First-principles data

Crystal & Case & Theory & Remark & QTAIM charge of the Ta atom with the defect in the +4 charge state [e] & QTAIM charge of the Ta atom with the defect in the +3 charge state [e] & QTAIM charge of the Ta atom with the defect in the +2 charge state [e] & QTAIM charge of the Ta atom with the defect in the +1 charge state [e] \\
\hline
α-beryllium oxide & Ta interstitial & r²SCAN & the guest may have taken a host atom's site; this charge state isn't settled; may be far off, from a poor partition & 2.45 & 1.96 & 1.56 & 0.80 \\